DFT results

| Crystal | Symmetry | Method | Site magnetic moment (max.) [μB] | Volume magnetization μ0M [T] | Energy gain of the FM state over the most stable alternative spin configuration [meV per magnetic atom] |
|---|---|---|---|---|---|
| PuCl3 | P63/m | r²SCAN | 4.79 | 0.57 | 1 |